According to DFT (r2SCAN), the (100) facet of Sm₃Os (space group Pnma, No. 62) (terminated by 2 Sm, with Os beneath) has an isotropic part of the surface stress tensor (positive for tension) of 1.3 N/m.

At the hybrid DFT (HSE06) level, an Al-on-Zr substitution paired with an Al-on-Hf substitution in ordered Hf₀.₅Zr₀.₅O₂ (space group Pc, No. 7) (an ordered alloy) (remark: the host may rearrange around Al_Hf–Al_Zr(0)) shows an Eb (isolated defects minus complex) for (Al_Hf–Al_Zr)[0] from Al_Hf[0] + Al_Zr[0] of 1.13 eV.

At the DD-RSH-CAM level, Al on Ti's site in Hf3TiO8 (space group P-1) shows a zero-phonon transition energy for electron capture by the q = 0 defect of 4.11 eV, a reorganization energy for electron capture by the q = 0 defect of 1.46 eV, an average phonon energy for electron capture in charge state 0 of 52 meV, a lower bound on the HR factor for electron capture at charge 0 of 27.9, a classical energy barrier to non-radiative electron capture by the defect in charge state 0 of 1.20 eV and a photoluminescence peak energy for radiative recombination of a conduction-band electron with the defect in charge state 0 of 2.65 eV.

According to hybrid DFT (HSE06), a Ce-on-Zn substitution in ZnBe₃Se₄ (space group P-43m, No. 215) has a donor level (+1/0) above Ev of 3.15 eV, a donor level (+1/0) below Ec of 0.41 eV, an acceptor level (0/-1) above Ev of 3.49 eV, an acceptor level (0/-1) below Ec of 0.07 eV, a transition level (-1/-3) above Ev of 3.50 eV and a transition level (-1/-3) below Ec of 0.06 eV.